DFT results

Crystal	Symmetry	System	Functional	Remark	Result
Ga₂Sb₂S₃Te₂Se	-	atomically thin sheet	DFT (PBEsol)	-	⟨d_NN⟩ 2.486 Å; separation of the outermost nuclei along the surface normal 6.975 Å; unit cell dimension a 3.736 Å; length of lattice vector b 14.82 Å; mean distance between the gallium site and the 5 closest atoms 2.622 Å
CaHfO3	Pm-3m	on the lattice of CaTiO3	DFT (r2SCAN)	-	⟨d_NN⟩ 2.086 Å; mean distance between the hafnium site and the 6 closest atoms 1.926 Å
W₅HfCN₅	P3m1, no. 156	using the Ti₅HfCN₅ cell parameters	DFT (PBEsol)	-	⟨d_NN⟩ 2.104 Å; mean distance between the tungsten site and the 6 closest atoms 2.129 Å
TaVS2Se2	P3m1	on the lattice of TaMoS2Se2	PBE+D3(BJ)	-	⟨d_NN⟩ 2.453 Å; mean distance between the vanadium site and the 6 closest atoms 2.436 Å
BAs (boron arsenide)	P6₃mc, no. 186	using the BP cell parameters	DFT (PBEsol)	-	⟨d_NN⟩ 1.955 Å; mean distance between the arsenic site and the 4 closest atoms 1.958 Å
SnGe4SeTe4	R3m	+1.5% uniaxial strain along [0001], other dimensions held	DFT (PBEsol)	-	⟨d_NN⟩ 2.835 Å; shortest Te–X distance (X in the first shell) 2.833 Å; first-shell Te bond distance (max.) 3.152 Å
BaSrZr₂O₆	P4/mmm, no. 123	+1.6% [100] uniaxial strain, lateral dimensions fixed	DFT (PBEsol)	-	⟨d_NN⟩ 2.251 Å; shortest O–X distance (X in the first shell) 2.053 Å; first-shell O bond distance (max.) 2.112 Å
WVTe4	-	sheet	DFT (PBEsol)	-	⟨d_NN⟩ 2.670 Å; separation of the outermost nuclei along the surface normal 3.661 Å; unit cell dimension a 3.489 Å; length of lattice vector b 6.059 Å; mean distance between the vanadium site and the 6 closest atoms 2.669 Å
TiAl (titanium aluminide)	P6̄m2, no. 187	+2% biaxial (0001) strain at constant perpendicular cell length	DFT (PBE)	-	⟨d_NN⟩ 2.877 Å; shortest Ti–X distance (X in the first shell) 2.877 Å; first-shell Ti bond distance (max.) 2.940 Å
Hg₂ZnS₂Se	P3m1, no. 156	-3% [11̄00] uniaxial strain, lateral dimensions fixed	DFT (PBE)	-	⟨d_NN⟩ 2.482 Å; shortest S–X distance (X in the first shell) 2.424 Å; first-shell S bond distance (max.) 2.567 Å
Li₂NiIn	F4̄3m, no. 216	+2.4% biaxial (111) strain at constant perpendicular cell length	DFT (PBEsol)	-	⟨d_NN⟩ 2.641 Å; shortest Ni–X distance (X in the first shell) 2.633 Å; first-shell Ni bond distance (max.) 2.712 Å
Si₃Sn	Cm, no. 8	using the Ga₃Sn cell parameters	DFT (PBEsol)	-	⟨d_NN⟩ 2.530 Å; mean distance between the silicon site and the 7 closest atoms 2.854 Å
Pt₄S₃Se₄Te	Pm, no. 6	+2% biaxial (001) strain at constant perpendicular cell length	rev-vdW-DF2	-	⟨d_NN⟩ 2.400 Å; shortest Te–X distance (X in the first shell) 2.603 Å; first-shell Te bond distance (max.) 3.366 Å
Li₂SnF₆ (lithium hexafluorostannate)	P3̄1m, no. 162	+1% [112̄0] uniaxial strain, lateral dimensions fixed	DFT (PBE)	-	⟨d_NN⟩ 2.020 Å; shortest Li–X distance (X in the first shell) 2.057 Å; first-shell Li bond distance (max.) 2.073 Å
ZrS2	-	sheet, +2% biaxial strain in its plane	DFT (PBEsol)	-	⟨d_NN⟩ 2.565 Å; separation of the outermost nuclei along the surface normal 2.829 Å; shortest S–X distance (X in the first shell) 2.565 Å; first-shell S bond distance (max.) 2.565 Å
YScO3	R3c	on the lattice of YLuO3	DFT (PBEsol)	-	⟨d_NN⟩ 2.145 Å; mean distance between the scandium site and the 6 closest atoms 2.189 Å
CuAg₇O₄	R3̄m, no. 166	+2% biaxial (101̄0) strain at constant perpendicular cell length	DFT (PBE)	-	⟨d_NN⟩ 2.048 Å; shortest Ag–X distance (X in the first shell) 2.077 Å; first-shell Ag bond distance (max.) 2.166 Å
Sc₂In₂AlN₅	Imm2, no. 44	strained +6.75% in shear between [100] and [010]	DFT (PBE)	-	⟨d_NN⟩ 2.202 Å; shortest In–X distance (X in the first shell) 2.263 Å; first-shell In bond distance (max.) 2.369 Å
ScSb₃Te₆	-	atomically thin sheet	DFT (PBE)	-	⟨d_NN⟩ 2.958 Å; separation of the outermost nuclei along the surface normal 7.341 Å; unit cell dimension a 4.260 Å; length of lattice vector b 7.453 Å; mean distance between the scandium site and the 6 closest atoms 2.976 Å
GeSe (germanium monoselenide)	-	atomically thin sheet	DFT (PBEsol)	-	⟨d_NN⟩ 2.504 Å; separation of the outermost nuclei along the surface normal 2.648 Å; unit cell dimension a 3.945 Å; length of lattice vector b 4.049 Å; mean distance between the germanium site and the 5 closest atoms 2.769 Å
monoclinic cupric fluoride	-	-4.5% [001] uniaxial strain, lateral dimensions fixed	DFT (PBE)	not the ground state	⟨d_NN⟩ 1.933 Å; shortest F–X distance (X in the first shell) 1.933 Å; first-shell F bond distance (max.) 1.938 Å
PtPdGeSi	Pm, no. 6	-3% [100] uniaxial strain, lateral dimensions fixed	DFT (PBEsol)	-	⟨d_NN⟩ 2.436 Å; shortest Si–X distance (X in the first shell) 2.390 Å; first-shell Si bond distance (max.) 2.837 Å
Hf4Si3Ge	P2/m	on the lattice of Ti4Si3Ge	DFT (PBEsol)	-	⟨d_NN⟩ 2.602 Å; mean distance between the hafnium site and the 12 closest atoms 2.754 Å
VWO₅	I4mm, no. 107	using the GeWO₅ cell parameters	DFT (PBEsol)	-	⟨d_NN⟩ 1.799 Å; mean distance between the vanadium site and the 5 closest atoms 1.805 Å